First-principles data

We ran r2SCAN+U on MnScTiO5 [P-1] and found that its cell volume per atom is 11 Å^3/atom.

When Zn₃Be₂O₅ [Pna2₁, No. 33] is calculated with r²SCAN, the computed energy band gap is 3.0 eV.